Simulation summary

Calculations on Mo1 Ta4 W4 in P-3m1 with r2SCAN meta-GGA yield an average volume per atom of 16.6 A^3/atom.

Calculations on Rb2MnPdF6 in P4/mmm with r2SCAN+U yield an average volume per atom of 15.6 A^3/atom.